Simulation summary

crystal	case	functional	remark	result
decomposition of surface-bound CH<sub>3</sub>C(C)CHC(CH<sub>2</sub>)CH<sub>3</sub> to surface-bound CH<sub>3</sub>C(C)CHC(CH)CH<sub>3</sub> and hydrogen adatom on Ru(0001)	-	harmonic transition-state theory on optB88-vdW//rev-vdW-DF2	the same calculation in rev-vdW-DF2 missed its lab check on barriers	log10 of the forward rate constant in s⁻¹ (200 °C) 10.0; log10 of the forward rate constant in s⁻¹ (300 °C) 10.6; log10 of the forward rate constant in s⁻¹ (400 °C) 11.0; log10 of the backward rate constant in s⁻¹ (300 °C, per site at unit coverages) 5.8
the reaction SiH3Cl* → SiH3* + Cl* on Ni/Si-terminated NiSi(111) precovered with 2.6 Si per nm²	1.16 nm² cell	harmonic transition-state theory on r2SCAN+rVV10//rev-vdW-DF2	the same calculation in rev-vdW-DF2 missed its lab check on clean surfaces' barriers; the path may rise further; only an estimate, as no saddle converged	log10 of the forward rate constant in s⁻¹ (200 °C) 6.2; log10 of the forward rate constant in s⁻¹ (300 °C) 7.0; log10 of the forward rate constant in s⁻¹ (400 °C) 7.6; log10 of the backward rate constant in s⁻¹ (300 °C, per site at unit coverages) -0.6; log10 of the reaction probability per collision from the gas (300 °C) -5.3
decomposition of adsorbed CHC(O)O to adsorbed CO<sub>2</sub> and adsorbed CH on the Rh(111) surface	-	harmonic transition-state theory on rev-vdW-DF2	this method missed its lab check on barriers	log10 of the forward rate constant in s⁻¹ (200 °C) 9.6; log10 of the forward rate constant in s⁻¹ (300 °C) 10.2; log10 of the forward rate constant in s⁻¹ (400 °C) 10.7; log10 of the backward rate constant in s⁻¹ (300 °C, per site at unit coverages) 1.8
reaction MoO<sub>2</sub>Cl<sub>2</sub>* + Al* → MoO<sub>2</sub>Cl* + AlCl* on the Mo(321) surface	-	harmonic transition-state theory on rev-vdW-DF2	this method missed its lab check on barriers; the barrier may be too low, as DFT didn't follow the whole path	log10 of the forward rate constant in s⁻¹ (200 °C, per site at unit coverages) 6.6; log10 of the forward rate constant in s⁻¹ (300 °C, per site at unit coverages) 7.8; log10 of the forward rate constant in s⁻¹ (400 °C, per site at unit coverages) 8.6; log10 of the backward rate constant in s⁻¹ (300 °C, per site at unit coverages) 5.7
hydrogen transfer from SiH<sub>3</sub>CH<sub>3</sub>* to the Sc/Si-terminated ScSi(010) surface (c < a < b axis convention) to give SiH<sub>2</sub>CH<sub>3</sub>* and H*	-	harmonic transition-state theory on optB88-vdW//rev-vdW-DF2	the same calculation in rev-vdW-DF2 missed its lab check on barriers	log10 of the forward rate constant in s⁻¹ (200 °C) 11.4; log10 of the forward rate constant in s⁻¹ (300 °C) 11.6; log10 of the forward rate constant in s⁻¹ (400 °C) 11.8; log10 of the reaction probability per collision from the gas (300 °C) 0.0
the reaction MoCl* + H* → Mo* + HCl* on Mo/Si-terminated tetragonal MoSi2(110)	-	harmonic transition-state theory on r2SCAN+rVV10//rev-vdW-DF2	the same calculation in rev-vdW-DF2 missed its lab check on barriers; a lower minimum lies just before the saddle	log10 of the forward rate constant in s⁻¹ (200 °C, per site at unit coverages) -11.2; log10 of the forward rate constant in s⁻¹ (300 °C, per site at unit coverages) -7.1; log10 of the forward rate constant in s⁻¹ (400 °C, per site at unit coverages) -4.2
reaction AlH3(N(CH3)3)* → AlH3* + N(CH3)3* on Al-terminated θ-CuAl2(001) precovered with 15.7 Al per nm²	1.46 nm² of surface per periodic cell	harmonic transition-state theory on RPBE//rev-vdW-DF2	the barrier may be too high, as the path starts above the reactants' lowest state; only an estimate, as no saddle converged; may be too fast, as any rise to the separated fragments isn't counted	log10 of the forward rate constant in s⁻¹ (200 °C) 6.0; log10 of the forward rate constant in s⁻¹ (300 °C) 7.2; log10 of the forward rate constant in s⁻¹ (400 °C) 8.1; log10 of the reaction probability per collision from the gas (300 °C) -6.7
the reaction OSiO* → SiO* + O* on Si-terminated PtSi(011) (axes b < a < c)	-	harmonic transition-state theory on optB88-vdW//rev-vdW-DF2	the same calculation in rev-vdW-DF2 missed its lab check on barriers	log10 of the forward rate constant in s⁻¹ (200 °C) -4.6; log10 of the forward rate constant in s⁻¹ (300 °C) -1.5; log10 of the forward rate constant in s⁻¹ (400 °C) 0.6
reaction Al(CH3CH(CH2)CH3)3Cl* + Ti(N(CH3)2)2Cl* → Ti(CH3CH(CH2)CH3)(N(CH3)2)2Cl* + Al(CH3CH(CH2)CH3)2Cl* on Al-terminated γ-TiAl(110)	-	harmonic transition-state theory on RPBE//rev-vdW-DF2	may include the slab's own magnetism; a lower minimum lies just before the saddle	log10 of the forward rate constant in s⁻¹ (200 °C, per site at unit coverages) -9.7; log10 of the forward rate constant in s⁻¹ (300 °C, per site at unit coverages) -6.0; log10 of the forward rate constant in s⁻¹ (400 °C, per site at unit coverages) -3.3
SiH<sub>2</sub>I(ads) → SiH<sub>2</sub>(ads) + I(ads) on Si-terminated RhSi(011) (MnP type, axes b < a < c)	-	harmonic transition-state theory on rev-vdW-DF2	this method missed its lab check on barriers	log10 of the forward rate constant in s⁻¹ (200 °C) 11.6; log10 of the forward rate constant in s⁻¹ (300 °C) 11.8; log10 of the forward rate constant in s⁻¹ (400 °C) 12.0; log10 of the backward rate constant in s⁻¹ (300 °C, per site at unit coverages) 10.7
bond scission in CH<sub>2</sub>NH* to give CH<sub>2</sub>* and NH* on ZrSi<sub>2</sub>(021) with Si termination (axis convention c < a < b)	-	harmonic transition-state theory on rev-vdW-DF2	this method missed its lab check on barriers	log10 of the forward rate constant in s⁻¹ (200 °C) 5.3; log10 of the forward rate constant in s⁻¹ (300 °C) 6.7; log10 of the forward rate constant in s⁻¹ (400 °C) 7.8; log10 of the backward rate constant in s⁻¹ (300 °C, per site at unit coverages) -3.2; log10 of the reaction probability per collision from the gas (300 °C) 0.0
decomposition of surface-bound CHNH<sub>2</sub> to surface-bound NH<sub>2</sub> and CH on silicon-terminated C54-TiSi<sub>2</sub>(111)	-	harmonic transition-state theory on rev-vdW-DF2	this method missed its lab check on barriers	log10 of the forward rate constant in s⁻¹ (200 °C) 2.4; log10 of the forward rate constant in s⁻¹ (300 °C) 4.2; log10 of the forward rate constant in s⁻¹ (400 °C) 5.5; log10 of the backward rate constant in s⁻¹ (300 °C, per site at unit coverages) -4.2